First-principles data

B3 AlAs, neutral antisite As on the Al sublattice, 54-atom host supercell, Al-rich regime
functional: PET-OMAD-S (machine-learned potential)
ΔE$_f$: 2.89 eV

ordered W$_{0.5}$Mo$_{0.5}$S$_{1.5}$Se$_{0.5}$ (P3m1, no. 156), neutral vacant S site (site 2 of 6), 36-atom cell, μ$_i$ = μ$_i$(pure element)
functional: LDA
remark: doubtful: it includes the strain energy of another functional's geometry
ΔE$_f$: 3.78 eV

ordered Ta$_{0.5}$Nb$_{0.5}$WC$_2$ (P3m1, no. 156), neutral vacant W site (site 1 of 2), 32-atom cell, μ$_i$ = μ$_i$(pure element)
functional: AM05
remark: doubtful: it includes the strain energy of another functional's geometry
ΔE$_f$: 1.74 eV

1T'-TaTe$_2$ (C2/m, no. 12), neutral O in an interstitial position, 27-atom host supercell, Te-rich regime
functional: PBE+D3(BJ)
ΔE$_f$: -0.92 eV

rutile RuO$_2$, neutral O self-interstitial, 24-atom host supercell, O-rich regime
functional: MACE-MPA-0 (machine-learned potential)
ΔE$_f$: 2.08 eV

Zr$_4$WC$_5$ (R$\bar{3}$m, no. 166), neutral vacant C site (site 3 of 3), 30-atom cell, μ$_i$ = μ$_i$(pure element)
functional: MACE-MPA-0 (machine-learned potential)
ΔE$_f$: -0.32 eV

hexagonal Na$_3$Sb (P6$_3$/mmc, no. 194), neutral O in an interstitial position, 24-atom host supercell, Na-rich regime
functional: PBE+D3(BJ)
remark: doubtful: it includes the strain energy of another functional's geometry
ΔE$_f$: -2.10 eV

SnSi4Ge5 (Cm), neutral Ge vacancy (site 3 of 5), 30-atom cell, from the pure elements
functional: PET-OMat-S (machine-learned potential)
ΔE$_f$: 1.03 eV